compound & symmetry & case & theory & remark & result \\
\hline
the reaction Al(N(CH3)2)Cl* → AlCl* + N(CH3)2* on Al/Ni-terminated NiAl(110) & - & - & RPBE//rev-vdW-DF2 & - & activation barrier from the adsorbed reactant 0.98 eV \\
β-Si3N4 & P63/m & B on Si's site next to interstitial O, in its lowest form at each charge & DD-r2SCAN & not checked against measurements & relaxation volume (charge -1, Fermi level at the valence band top) -4.8 Å³; relaxation volume (charge -1, Fermi level at the conduction band bottom) -7.0 Å³; slope of the formation energy with tensile biaxial strain in the (001) plane (charge -1, Fermi level at the valence band top) 156 meV/%; slope of the formation energy with tensile strain under uniaxial stress along [100] (charge -1, Fermi level at the valence band top, minimum over orientations) -10 meV/%; slope of the formation energy with tensile strain under uniaxial stress along [100] (charge -1, Fermi level at the valence band top, maximum over orientations) 91 meV/% \\
the fourth transition state in the aqueous cleavage of the Ge-O bond of GeF3-OSiH3 (a cluster model of SiGe's oxide) by OH⁻ & - & 3 further explicit waters, etchant at 1 mol/L, associative path; at this point: Ge-O breaks & ωB97M-V/SMD//B3LYP-D4 & - & Ge-O Wiberg bond order (bond to the leaving group) 0.06; intrinsic atomic orbital charge on the central Ge 1.83 e; intrinsic atomic orbital charge on the leaving O -0.92 e \\
Ru(0001), with a quarter layer of O in hcp hollows (2×2) & - & C atom (bonded to 3 H and C; one of 3 alike) of intact adsorbed AlEt3, coverage 0.99 per nm² & RPBE ΔSCF on r2SCAN+rVV10 geometries & its lab check passed, but had no case like this & core-level C 1s binding energy (from the Fermi level, calibrated to one measured line) 283.88 eV \\
a-InGaZnO4 (cooling rate 270 K/ps) & - & nearest metal to an H on metal at interstitial H (charge -1) & LAK on r2SCAN geometries & such values missed their lab check; a learned potential made the glass; some sites include a lasting rearrangement of the glass; most sites probably have a lower form & size of the quadrupole coupling C_Q of ⁷¹Ga (mean over 12 sites where that is Ga) 18.6 MHz; size of the quadrupole coupling C_Q of ⁷¹Ga (lowest of 12 sites where that is Ga) 6.2 MHz; size of the quadrupole coupling C_Q of ⁷¹Ga (highest of 12 sites where that is Ga) 35.8 MHz; scatter (1σ) of the size of the quadrupole coupling C_Q of ⁷¹Ga (over 12 sites where that is Ga) 10.4 MHz; size of the quadrupole coupling C_Q of ⁷¹Ga (mean over the 5 sites where it's bonded to 3 O and 1 H) 25.8 MHz; size of the quadrupole coupling C_Q of ⁷¹Ga (mean over the 7 sites where it's bonded to 4 O and 1 H) 13.4 MHz \\
P6_3mc ZnO with a substitutional F_O concentration of 5.9×10²⁰ cm⁻³ (1.39% of O sites) & - & periodic array of neutral dopants, at the undoped r2SCAN lattice, site symmetry 3m & r2SCAN & not checked against measurements & mean nearest-neighbor distance of F 2.168 Å; shortest nearest-neighbor distance of F 2.160 Å; longest nearest-neighbor distance of F 2.191 Å; displacement of F from the lattice site 0.00 Å; mean nearest-neighbor distance of the replaced atom in the undoped host 1.973 Å \\
the aqueous oxidation of the Si-H bond of SiHF2-H by HO2⁻ & - & 3 further explicit waters, etchant at 1 mol/L, multistep oxidation & LC-ωPBE-D3(BJ)/SMD//B3LYP-D4 & this method missed its lab check & Gibbs energy barrier at 25 °C (largest rise from the reactants or any minimum reached first) 104.7 kJ/mol; log10 of the Eyring rate per bond in s⁻¹ (25 °C, 1 mol/L of etchant) -5.5 \\
dangling bond of Si3≡Si• type near the Si(001)/Si2N2O interface & - & 1.0 Å into the Si from interface 2, total charge 0, reaction: Si-H + H′2 → Si-H′ + HH′ & HSE06 & one path at one site in one model; this method missed its lab check & energy of the initial state relative to the neutral passivated site alone and H2 in the gas 0.82 eV; energy of the transition state relative to the neutral passivated site alone and H2 in the gas 2.70 eV; energy of the final state relative to the neutral passivated site alone and H2 in the gas 0.82 eV \\
Si(111) with one H bonded to every outermost Si atom & - & etch step (*Si)2SiCl2 + Cl2(g) → (*Si)SiCl3 + *SiCl (Cl2 breaking the Si-Si back bond; once the site has reacted with 1 HCl), 1.15 nm² cell & RPBE//r2SCAN+rVV10 & not checked against measurements; a ligand bridges two atoms, which the equation doesn't show; other bonds change too & reaction energy (from the separated reactants to the product) -0.12 eV \\
SrOs2P2 & I4/mmm, no. 139 & r2SCAN structure & LAK + Boltzmann transport with a constant relaxation time & the same calculation in r2SCAN missed its lab check on Hall coefficients for a constant mean free path & ordinary weak-field Hall coefficient at 295 K (negative if electron-like) (field along a) 3.47 ×10⁻¹⁰ m³/C; ordinary weak-field Hall coefficient at 295 K (negative if electron-like) (field along c) -6.27 ×10⁻¹⁰ m³/C; ordinary weak-field Hall coefficient at 295 K (negative if electron-like) (averaged over directions) 0.226 ×10⁻¹⁰ m³/C \\
splitting of adsorbed NH into hydrogen and nitrogen adatoms on the ruthenium/silicon-terminated (110) face of RuSi with the CsCl crystal structure & - & - & harmonic transition-state theory on optB88-vdW//rev-vdW-DF2 & the same calculation in rev-vdW-DF2 missed its lab check on barriers & log10 of the forward rate constant in s⁻¹ (200 °C) -0.3; log10 of the forward rate constant in s⁻¹ (300 °C) 2.1; log10 of the forward rate constant in s⁻¹ (400 °C) 3.8; log10 of the backward rate constant in s⁻¹ (300 °C, per site at unit coverages) 6.0 \\
Mg/V co-doped zinc-blende AlN (16.7% Mg and 8.33% V, as fractions of cation sites) & - & stress-free, one quasi-random Al36Mg8V4N48 cell & r2SCAN & not checked against measurements; a structure has almost no gap, so the k-mesh may be too coarse & energy relative to the wurtzite phase 108.4 meV per formula unit \\
cubic Sc2O3 & Ia-3 & F on O's site next to interstitial H, in its lowest form at each charge & r2SCAN & the pair may not be bound; not checked against measurements & relaxation volume (charge +2, Fermi level at the valence band top) 4.5 Å³; relaxation volume (charge +2, Fermi level at the conduction band bottom) 7.1 Å³; slope of the formation energy with tensile biaxial strain in the (001) plane (charge +2, Fermi level at the valence band top, minimum over orientations) -76 meV/%; slope of the formation energy with tensile biaxial strain in the (001) plane (charge +2, Fermi level at the valence band top, maximum over orientations) -28 meV/%; slope of the formation energy with tensile strain under uniaxial stress along [110] (charge +2, Fermi level at the valence band top, minimum over orientations) -43 meV/%; slope of the formation energy with tensile strain under uniaxial stress along [110] (charge +2, Fermi level at the valence band top, maximum over orientations) -3 meV/% \\
gas-phase ion-pair formation e⁻ + SbEtCl2 → SbEtCl⁺ + Cl⁻ + e⁻ & - & - & CCSD(T)//ωB97X-D3(BJ) & not checked against measurements & thermochemical threshold energy at 0 K 7.76 eV \\
the reaction WHBr* → WBr* + H* on W(110) & - & - & harmonic transition-state theory on rev-vdW-DF2 & this method missed its lab check on barriers & log10 of the forward rate constant in s⁻¹ (200 °C) 7.2; log10 of the forward rate constant in s⁻¹ (300 °C) 8.3; log10 of the forward rate constant in s⁻¹ (400 °C) 9.0; log10 of the backward rate constant in s⁻¹ (300 °C, per site at unit coverages) 9.7 \\
amorphous SiO2 with 4.1 OH/nm² & - & reaction [C2H3O2]* + AlMe2(OiPr) → Me* + [C2H3O2]AlMe(OiPr) (AlMe2(OiPr) = isopropoxodimethylaluminium) at a full inhibitor layer of acetic acid (bound by AcOH + OH* → C2H3O2* + H2O; 3.4 per nm²), 1.45 nm² cell & HSE06-D3(BJ)//r2SCAN+rVV10 & not checked against measurements; an unconfirmed saddle; one patch of a glass that a learned potential made; the slab has a lower form & transition-state energy (relative to the separated reactants) 0.29 eV; activation barrier (from the adsorbed state) 1.73 eV \\
bare c(4×4)β-reconstructed GaAs(001) surface & - & reaction SiH4(g) → SiH3* + H* (dissociative adsorption) at the two atoms of one dimer (bare As and bare As), the dimer is the middle one of its block, 1.28 nm² cell & rev-vdW-DF2//r2SCAN+rVV10 & r2SCAN+rVV10 missed its lab check on barriers & activation barrier (from the adsorbed state) 1.61 eV; transition-state energy (relative to the separated reactants) 1.39 eV; overall barrier (largest rise from any state to a later one) 1.61 eV \\
the gas-phase dissociative ionization e⁻ + GeMe3(NSi2H6) → GeMe3 + NSi2H6⁺ (rearranged) + 2 e⁻ & - & - & r2SCAN-D4//ωB97X-D3(BJ) & not checked against measurements & thermochemical threshold energy at 0 K 9.90 eV \\
Cu & Fm-3m, no. 225 & Ru-P complex formed by replacing two Cu atoms with one Ru and one P, 108-site supercell & RPBE on rescaled r2SCAN geometries & the same calculation in r2SCAN missed its lab check on indium's pairs in Cu and Ag & binding energy (of the most stable configuration found, positive if they attract) 0.379 eV \\
gaseous MoCp(allyl)(CO)2 & - & name: (allyl)dicarbonyl(cyclopentadienyl)molybdenum & binary-encounter-Bethe (BEB) theory on Hartree-Fock orbitals with an ωB97M-V threshold & not checked against measurements; Hartree-Fock's electronic state may differ from DFT's & electron-impact ionization rate coefficient (Maxwellian electrons, kT = 2 eV) 1.4e-15 m³/s; electron-impact ionization rate coefficient (Maxwellian electrons, kT = 3 eV) 8.1e-15 m³/s; electron-impact ionization rate coefficient (Maxwellian electrons, kT = 5 eV) 4.2e-14 m³/s; electron-impact ionization rate coefficient (Maxwellian electrons, kT = 10 eV) 2e-13 m³/s \\
amorphous 1:3:2 indium-gallium-zinc oxide & - & O atom (bonded to 1 In and 2 Ga at 1.84 to 2.13 Å), defect-free, quenched sample 4 & r2SCAN & such values missed their lab check; a learned potential made the glass & quadrupole coupling C_Q of ¹⁷O 5.28 MHz; field-gradient asymmetry η 0.13 \\
gas-phase reaction GeMe3(NEt2) → GeHMe3 + EtN=CHMe & - & - & transition-state theory on ωB97M(2)//PBE0-D3(BJ) & not checked against measurements & log10 of the high-pressure rate constant in s⁻¹ (200 °C) -22.0; log10 of the high-pressure rate constant in s⁻¹ (300 °C) -15.8; log10 of the high-pressure rate constant in s⁻¹ (400 °C) -11.4 \\
an adlayer of OH on Si-terminated PtSi(011) (axes b < a < c) & - & 1.58 nm² cell & rev-vdW-DF2 & the surface itself rearranges; may be far too high, as forms that rebuild the surface were set aside & work function (6.3 per nm²) 4.62 eV; mean Bader charge per adsorbate (6.3 per nm²) -0.80 e; work function (11.4 per nm²) 4.50 eV; mean Bader charge per adsorbate (11.4 per nm²) -0.79 e \\
a free-standing (110) film of 6 cation layers cut from tetragonal (P42/nmc) Hf0.5Zr0.5O2 & - & indexed on a 3.6 × 3.6 × 5.2 Å cell, Hf and Zr in alternate planes, with 1 × (O replaced by 2 F) on each face per 26 Å² cell & r2SCAN+rVV10 & not checked against measurements; it may have no barrier to the lower form; only metastable & surface stress along the cell's 5.06 Å edge (positive if tensile) 0.85 N/m; surface stress perpendicular to the cell's 5.06 Å edge (positive if tensile) 2.57 N/m; magnitude of the shear surface stress along the cell's 5.06 Å edge 0.17 N/m \\
amorphous In-Zn oxide (In:Zn = 1:1) & - & Zn atom (bonded to 4 O at 1.94 to 2.08 Å), defect-free, quenched sample 2 & HSE06 on r2SCAN geometries & such values missed their lab check; a learned potential made the glass & quadrupole coupling C_Q of ⁶⁷Zn 22.3 MHz \\
SiO2 on 4H-SiC(1-100) & - & C atom (bonded to 3 Si at 1.78 to 1.79 Å; 0.0 Å from the defect's centre; 0.2 Å into the 4H-SiC from the interface) at a C dangling bond (backed by three Si) (charge -1; 0.2 Å into the 4H-SiC from the interface) in a stack & PBEsol ΔSCF on HSE06 geometries & atoms' shifts narrowly missed their lab check; one small model of the interface & core-level C 1s binding-energy shift (relative to the mean line inside the 4H-SiC without the defect) -2.12 eV; initial-state part of the C 1s shift (relative to the mean line inside the 4H-SiC without the defect) -2.12 eV; final-state (screening) part of the C 1s shift (relative to the mean line inside the 4H-SiC without the defect) 0.00 eV \\
fluorine substituting for oxygen in amorphous indium gallium zinc oxide (In:Ga:Zn = 2:1:1) & - & Fermi level at the conduction band minimum, against ½F2 and ½O2 & HSE06 & a learned potential made the glass; not checked against measurements; some sites trap no further electrons & standard deviation over sites of the formation energy (charge +1) 0.39 eV \\
wurtzite Al0.67Sc0.33N with Be on 6.25% of the cation sites and compensating vacancies on 2.08% of the N sites & - & stress-free, one quasi-random Al29Sc16Be3N47 cell & PBEsol & the same calculation in HSE06 missed its lab check & calculated band gap (counting any defect levels) 2.02 eV \\
interstitial In impurity in hydrogenated silicon nitride dielectric (amorphous SiN:H, [H] = 20 at.%) & - & charge 0, mean over cells' lowest sites & DD-PBE0 on r2SCAN geometries & not checked against measurements; the glass is a bond-switching model; the guest binds to a flaw of the glass in some cells & solution energy (against a free In atom) -0.20 eV \\
Sn on In's site with added H near the interface of amorphous HfO2 on amorphous In3GaZn2O8 & - & 1.5 Å into the amorphous In3GaZn2O8 from interface 1 & HISS & one site in one model; not checked against measurements & passivation reaction energy (negative if exothermic) exchanging atoms with H2 molecules (Fermi level at mid-gap of amorphous In3GaZn2O8) -1.89 eV \\
amorphous 3:2:1 indium-gallium-zinc oxide & - & O atom (bonded to 1 In, 1 Ga and 1 Zn at 1.82 to 2.08 Å), defect-free, quenched sample 1 & LAK on r2SCAN geometries & such values missed their lab check; a learned potential made the glass & quadrupole coupling C_Q of ¹⁷O 5.53 MHz \\
M-phase (P21/c) ZrO2 (110) film with 8 layers of metal ions and vacuum on both sides & - & with 5 H2O taken up on each face per 39 Å² cell & PBEsol on r2SCAN+rVV10 geometries & not checked against measurements; some molecules are loosely bound and turn easily; sensitive to the arrangement of H & magnitude of the difference between its faces' vacuum levels 0.00 eV \\